DFT results

pristine cobalt (0001) substrate, surface Co atom (bonded to 9 Co, and to In of the adsorbate; level with the adsorbate-free surface's top heavy atom; one of 2 alike) beside the adsorbed product of the step InMe3 → InMe2* + Me*, surface coverage 1.19 nm⁻² | r2SCAN on r2SCAN+rVV10 geometries (remark: the product may have lower forms) | ground-state Bader charge of Co: -0.10 e | QTAIM charge of Co in the presence of the core hole, including the hole's charge: -0.18 e | site-resolved Co spin moment in the electronic ground state: 1.76 μ_B | local spin magnetic moment on Co in the core-hole state: 0.46 μ_B
Pd2Si (P-62m), Co_i migration | DFT (r2SCAN) | net atomic charge of Co from Bader analysis, lowest-energy state: 0.24 e | Co magnetic moment in the lowest-energy configuration: 1.86 μ_B | defect-induced volume change upon relaxation, lowest-energy state: 14.0 Å^3 | minimum Co-Si distance in the ground state: 2.36 angstrom | minimum Co-Pd distance in the ground state: 2.49 angstrom
interstitially incorporated Co in amorphous ZnSnO3, charge state +2, averaged over cells | DFT (r2SCAN) (remark: a learned potential made the glass; charge or spin leaves the guest in some cells) | Bader charge of cobalt (Co) at the beginning of the diffusion hop: 1.42 e | total magnetic moment in the initial state of migration: 3 μ_B | d_min(Co–X), X = any atom, migration initial state: 1.88 angstrom | network deformation energy of the glass in the initial configuration of the diffusion hop: 3.48 eV
interstitially incorporated Co in amorphous Na2Si2O5, charge state 0, averaged over cells | DFT (r2SCAN) (remark: a learned potential made the glass; an electronic state is unsure) | QTAIM charge of Co at the transition state of migration: 0.28 e | saddle-point net spin moment for migration: 2 μ_B | nearest-neighbour distance of Co at the migration saddle point: 1.89 angstrom | E_strain(TS) of the amorphous host, migration: 2.41 eV